| Formula | Space group | Case | Theory | Remark | Result |
|---|---|---|---|---|---|
| wurtzite aluminum nitride | P6_3mc, hexagonal | O atom occupying a N lattice site next to a Ge atom occupying an Al lattice site, charge +1, spin 1/2, about Cs symmetry, nucleus: N with 1 Ge at 1.90 Å and 3 Al at 1.90 to 1.93 Å, 1.9 Å from the atom with the most spin | r2SCAN on HSE06 geometries | this charge is never the stable one; in a test radical the isotropic part was over 25% off the all-electron value | ¹⁴N isotropic hyperfine coupling constant 33.0 MHz; nitrogen-14 anisotropic hyperfine parameter (A∥ − a)/2 5.67 MHz |
| hexagonal boron nitride | - | interstitial H atom next to a Mg atom occupying a B lattice site, at the measured lattice, charge +1, spin 1/2, about C1 symmetry, nucleus: N with 3 B at 1.44 to 1.45 Å, 2.42 Å from the atom with the most spin | r2SCAN on HSE06 geometries | in a test radical the isotropic part was over 25% off the all-electron value | ¹⁴N isotropic hyperfine coupling constant 6.92 MHz; nitrogen-14 anisotropic hyperfine parameter (A∥ − a)/2 2.59 MHz |
| alpha-gallium nitride | - | interstitial Be atom next to a Fe atom occupying a Ga lattice site, charge +2, spin 5/2, about Cs symmetry, nucleus: N with 1 Fe at 1.95 Å and 3 Ga at 1.95 to 1.96 Å, 1.95 Å from the atom with the most spin, mean of 2 alike | DFT-HSE06 | - | ¹⁴N isotropic hyperfine coupling constant 4.89 MHz; nitrogen-14 anisotropic hyperfine parameter (A∥ − a)/2 1.05 MHz; e²Qq/h (¹⁴N) -0.57 MHz; asymmetry of the EFG tensor 0.03; Voronoi atomic spin population ρ 0.182 electrons; Ns↑ − Ns↓ in the atom's PAW sphere 0.010 electrons |